Ru(0001) with no preadsorbed species, band of the symmetric Ru-C stretch of CH3 bonded to three Ru (one mode per cell) at the reacting site after the step SiMe3* → SiMe2* + Me* (earlier: SiMe3(NMe2) dissociates at its bond to NMe2), cell covering 1.0 square nanometres by DFT-PBEsol (remark: such values missed their lab check in r2SCAN+rVV10; the product may have lower forms) => harmonic wavenumber 421 cm-1
monoclinic ZrO2 (P21/c), yttrium replacing zirconium adjacent to silicon replacing zirconium, charge -1, C1 symmetry, local vibrational mode: the 2nd highest of 3 by PBEsol at r2SCAN's lattice (remark: its lab check passed, but had no case like this) => harmonic wavenumber 875 cm-1
a-HfO2 (6.7 OH/nm²), band of the Hf-O stretch of OH bonded to Hf (mixed with the bend of OH bonded to Hf; 2 modes per cell) at the reacting site before the step O-H* + MoO2Cl2 → O-MoO2Cl* + HCl, cell covering 1.2 square nanometres by rev-vdW-DF2 (remark: such values missed their lab check in r2SCAN+rVV10; one small patch, and a learned potential made the glass) => harmonic wavenumber (intensity-weighted mean) 544 cm-1
Ge(100)-(2×1), with one H on each dimer atom, band of the rock of CH3 bonded to C (mixed with the skeletal bend at N bonded to two C and Hf; skeletal bend at Hf bonded to Ge and three N; the 3rd highest in wavenumber of 3 such; 2 modes per cell) at the reacting site after the step Ge-H* + Hf(NEtMe)4 → Ge-Hf(NEtMe)3* + HNEtMe, 1.3 nm² cell by DFT-PBEsol (remark: the product may have lower forms) => harmonic wavenumber (intensity-weighted mean) 432 cm-1
α-quartz GeO2 (P3121), oxygen monovacancy adjacent to phosphorus replacing germanium, charge -1, C1 symmetry, local vibrational mode: the 3rd highest of 7, mostly of atoms other than the defect's P, in a phonon gap by HSE06 at r2SCAN's lattice (remark: its lab check passed, but had no case like this) => harmonic wavenumber 690 cm-1
α-cristobalite SiO2(101) with 4.9 single silanols per nm², band of the rock of CH3 bonded to N (mixed with the antisymmetric deformation of CH3 bonded to N; the 2nd highest in wavenumber of 4 such; one mode per cell) at the reacting site after the step O-SiMe3* + SiH(NMe2)3 → O-SiH(NMe2)2* + SiMe3(NMe2) (earlier: SiMe3(NMe2) binds at O-H and loses NMe2 as HNMe2), 1.6 nm² cell by rev-vdW-DF2 (remark: such values missed their lab check in r2SCAN+rVV10; the product may have lower forms) => harmonic wavenumber 1244 cm-1
zinc-blende ZnTe, interstitial hydrogen atom adjacent to phosphorus replacing tellurium, charge 0, C3v symmetry, local vibrational mode: the highest of 7 found about its light atoms, mainly a stretch of P-H by PBEsol at r2SCAN's lattice (remark: the defect has a further local mode, which wasn't calculated) => harmonic wavenumber (64-site cell, one k-point) 2138 cm-1
Rh(111) with no preadsorbed species, loss peak (mostly the umbrella of CH3 bonded to C) in the infrared difference spectrum (after less before, reacting groups only, field normal to the surface, 20 cm-1 line width) of the step Et* + H* → C2H6 (earlier: C2H6 dissociates at a bond to H), cell covering 1.0 square nanometres by r2SCAN+rVV10 (remark: such values missed their lab check in r2SCAN+rVV10; the product may have lower forms) => harmonic wavenumber 1399 cm-1
(0001) surface of β-Si3N4 bearing 6.0 NH2 and 6.0 NH per square nanometer, band of the umbrella of CH3 bonded to N (one mode per cell) at the reacting site after the step N-Hf(NH2)(NEtMe)2* + NH3 → N-Hf(NH2)2(NEtMe)* + HNEtMe (earlier: Hf(NEtMe)4 binds at N-H and loses NEtMe as HNEtMe, then NH3 replaces the grafted group's NEtMe with NH2, releasing HNEtMe), cell covering 1.5 square nanometres by r2SCAN+rVV10 (remark: such values missed their lab check in r2SCAN+rVV10; the product may have lower forms) => harmonic wavenumber 1435 cm-1
bare (110) facet of InAs, band of the antisymmetric Hf-Cl stretch of Cl bonded to Hf (one mode per cell) at the reacting site after the step HfCl4 → HfCl3* + Cl*, cell covering 1.6 square nanometres by DFT-PBEsol (remark: the product may have lower forms) => harmonic wavenumber 358 cm-1
W(110) with no preadsorbed species, band of the W-O stretch of O bonded to Mo and W (mixed with the Mo-O stretch of O bonded to Mo and W; one mode per cell) at the reacting site after the step MoOCl4 → MoOCl3* + Cl*, cell covering 1.1 square nanometres by DFT-PBEsol (remark: such values missed their lab check in r2SCAN+rVV10; the product may have lower forms) => harmonic wavenumber 623 cm-1
wurtzite GaN, interstitial fluorine atom adjacent to an interstitial fluorine atom, charge -1, Cs symmetry, local vibrational mode: the 3rd highest of 4 found about its light atoms, shared by the defect's F and F, in a phonon gap by HSE06 at r2SCAN's lattice (remark: its lab check passed, but had no case like this) => harmonic wavenumber 417 cm-1
Ir(111), with a quarter layer of O in fcc hollows (2×2), band of the C-H stretch of CH2 bonded to two C (the 2nd highest in wavenumber of 3 such; one mode per cell) at the reacting site after the step Ru(EtCp)2 → C14H17Ru* + H* (Ru(EtCp)2 dissociates at a C-H bond of an ethyl's CH3), cell covering 1.0 square nanometres by r2SCAN+rVV10 (remark: such values missed their lab check in r2SCAN+rVV10; the product may have lower forms) => harmonic wavenumber 2825 cm-1, anharmonic wavenumber (Morse estimate) 2658 cm-1, harmonic wavenumber with D in place of H 2066 cm-1
cubic Y2O3, oxygen monovacancy adjacent to silicon replacing yttrium, charge +2, C1 symmetry, local vibrational mode: the 2nd highest of 4 by HSE06 at r2SCAN's lattice (remark: its lab check passed, but had no case like this) => harmonic wavenumber 788 cm-1
fluorinated wurtzite ZnO(0001), with 5.6 bridging F per nm², band of the symmetric Zn-F stretch of F bonded to three Zn (6 modes per cell), cell covering 1.1 square nanometres by DFT-PBEsol (remark: such values missed their lab check in r2SCAN+rVV10; the slab has an unscreened polarization field; less sure, as it couples to atoms that were held) => harmonic wavenumber (intensity-weighted mean) 355 cm-1
GaAs(110) with 1 ML OH atop surface Ga and 1 ML H atop surface As (one per site), band of the O-H stretch of OH bonded to Ga (5 modes per cell) at the reacting site before the step O-H* + MoO2Cl2 → O-MoO2Cl* + HCl, cell covering 1.4 square nanometres by r2SCAN+rVV10 => harmonic wavenumber (intensity-weighted mean) 3777 cm-1, anharmonic wavenumber (Morse estimate) 3590 cm-1, harmonic wavenumber with D in place of H 2750 cm-1